Calculated properties

LuZnGe [P6_3/mmc] | hybrid DFT (HSE06) (remark: doubtful: it relaxed to a cell whose proportions differ from the given one's by over 8%) | density of states within about 0.2 eV of the Fermi level 0.411 states/eV per atom
Sn2BiSbS5 [Cmc2_1] | PET-OMat-S (machine-learned potential) | formation energy -0.3 eV per atom
C6H14N4O4Se2 [P-1] | SevenNet-l3i5+D3(BJ) (machine-learned potential) (remark: doubtful: it relaxed to a cell whose proportions differ from the given one's by over 8%) | formation energy -0.4 eV per atom
MgCdZn4O6 [P3m1] | SevenNet-l3i5 (machine-learned potential) | shear modulus (Hill average) 34.19 GPa | Young's modulus (Hill average) 93.80 GPa | elastic constant C11 179.0 GPa | elastic constant C12 93.50 GPa | elastic constant C13 84.45 GPa | elastic constant C33 217.3 GPa
Pb2SeTe [Pmn2_1] | DFT-LDA | volume 30 Å³ per atom
Hf2Nb2B3 [C2/m] | PET-MAD-S 1.6 (machine-learned potential) | bulk modulus 159 GPa
C2H6Hg2O6S2 [C2/c], at 1.5 GPa | HSEsol+SOC | mean electron effective mass 0.64 electron masses
IrRhGe4 [P4/mmm] | PET-OMAD-S (machine-learned potential) | volume 17 Å³ per atom